Computed values

Er1 Tl1 [Pm3̄m] by DFT (r2SCAN) -> formation enthalpy -0.41 eV/atom
Ge2Se3 [R-3m] by Boltzmann equation in the hybrid HSE06+D3 (remark: without scattering by electrons; metallic, and in good metals electrons carry most of the heat; the lattice part leaves out scattering by electrons, so may be too high) -> κph anisotropy ratio (max/min, 300 K, HSE06-BTE) 4.61, lattice contribution to the thermal conductivity at 300 K, minimized over direction (Boltzmann equation, HSE06 hybrid functional) 0.95 W/mK, orientationally averaged κph at T = 300 K from the BTE with HSE06 force constants 3.24 W/mK, directionally averaged HSE06 κL at 300 K with 20 nm grains 2 W/mK
MgHfO3 [R3c] by DD-RSH-CAM with spin-orbit coupling -> calculated difference between the lowest direct and fundamental band gaps (E_dir − Eg) in DD-RSH-CAM 0.00 eV
Be(OH)2 [P212121] by HSE06+D3 -> HSE06 maximum zone-center phonon frequency without the non-analytical term correction 3601 cm-1, HSE06-calculated ratio of the strongest infrared line's strength to the summed strength of all lines 20 %, integrated molar absorption coefficient of the strongest IR line at the HSE06 level 826 km/mol per formula unit, volume-normalized sum of all IR mode intensities calculated with HSE06 118.17 km/mol per Å³, HSE06 frequency of the most intense IR mode 3542 cm-1